{"compound": "Pt5NiGe3 (010)", "space_group": "Amm2, no. 38", "system": "slab thickness = 5.8 Å", "method": "r2SCAN meta-GGA", "surface energy [J/m²]": 1.3}